the homogeneous gas-phase protolytic reaction between TaI₅ and HCl producing TaClI₄ and HI was studied in r2SCAN-D4//ωB97X-D3(BJ) (remark: the same calculation in ωB97M-V missed its lab check on transition metals' reaction enthalpies), where its ΔH_rxn at 298 K equals -20.4 kJ/mol.
MoO2Cl2 adsorbed on a full inhibitor layer of aniline (bound by aniline + OH* → C6H6N* + H2O; 3.4 per nm²), less one molecule per cell, on amorphous SiO2 with 4.1 OH per nm² (1.45 nm² cell) was studied in transition-state theory on optB88-vdW//r2SCAN+rVV10 (remark: not checked against measurements; one patch of a glass that a learned potential made; the slab has a lower form; with estimated vibrations), where its activation energy for molecular desorption from the Arrhenius equation at 400 °C equals 0.67 eV, its log10 of the molecular desorption rate constant in s⁻¹ at 250 °C equals 10.8, its log10 of the molecular desorption rate constant in s⁻¹ at 400 °C equals 12.3 and its log10 of the molecular desorption rate constant in s⁻¹ at 550 °C equals 13.2.
the Ir_3 cluster on OH/H-terminated Si(100)-(2×1) (one OH and one H per dimer, all OH on the same side of the dimer row) (most stable structure found, including reactions with the surface) was studied in r2SCAN+rVV10 (remark: this method missed its lab check; an atom lies within the surface; it reacts with the surface, and a lower structure may well be missing), where its −E_form per atom of the adsorbed cluster, relative to isolated adatoms (positive = stable) equals 0.71 eV, its formation energy per metal atom (reference: bulk metal) equals 0.70 eV and its per-atom atomization energy of the supported cluster, to free atoms and the bare surface equals 6.88 eV.
the perovskite phase of SrSnO₃ ((001) thin film at a biaxial misfit strain of +3%, Pnma symmetry, a ≤ b in pseudocubic notation) was studied in PBEsol on r2SCAN+rVV10 geometries (remark: not checked against measurements), where its average strontium Born charge along a equals 2.56 e, its average Born effective charge of Sr along the b axis equals 2.56 e, its mean cc component of the Born effective charge tensor of Sr equals 2.46 e, its average tin Born charge along a equals 4.37 e, its average Born effective charge of Sn along the b axis equals 4.37 e and its mean cc component of the Born effective charge tensor of Sn equals 4.21 e.
Within r²SCAN, an In atom (bonded to 6 O at 2.08 to 2.36 Å) in InGaZnO₄ quenched into the amorphous state at 270 K ps⁻¹ (undefected host, quenched structure no. 7) (remark: such values missed their lab check, which had only other elements; a learned potential made the glass; the sign means little, as η is near 1) is found to have an indium-115 quadrupolar coupling C_Q of 185 MHz and a quadrupole asymmetry parameter η of 0.94.
wurtzite GaN:Ge with 18.8% cation-site substitution and 6.25% of cation sites vacant for charge compensation (unstressed single-domain crystal, disorder represented by a single Ga₃₆Ge₉N₄₈ quasirandom cell) was studied in LDA (remark: not checked against measurements), where its 33 component of the piezoelectric stress tensor e equals 0.82 C m⁻², its 31 component of the piezoelectric stress tensor e equals -0.45 C m⁻², its 15 component of the piezoelectric stress tensor e equals -0.31 C m⁻² and its clamped-film piezoelectric coefficient e31,f equals -0.65 C m⁻².
H⁻ formation via the gas-phase ion-pair process NiH + e → H⁻ + Ni⁺ + e was studied in r2SCAN-D4//ωB97X-D3(BJ) (remark: not checked against measurements; the double hybrid and the other functionals disagree), where its 0 K thermochemical limit for the reaction equals 10.40 eV.
Within HSE06 ΔSCF, an O atom (bonded to 2 Si at 1.61 to 1.64 Å with an angle of 139°; 3.5 Å from the defect's centre; 0.8 Å into the amorphous SiO2 from the Si0.75Ge0.25/SiO2 interface at the channel's lower face) at a Si dangling bond (backed by two Ge and one Si) (charge 0; spin moment 1 μB; 0.6 Å into the Si0.75Ge0.25 from the Si0.75Ge0.25/SiO2 interface at the channel's lower face) in a stack of HfO₂ with an interfacial layer of SiO₂ on Si₀.₇₅Ge₀.₂₅(001) strained to match silicon (remark: atoms' shifts narrowly missed their lab check; one small model of the interface; the alloy is an ordered stand-in; the mean of any spin-split line) is found to have an O 1s BE shift vs. the same atom without the defect of -0.06 eV.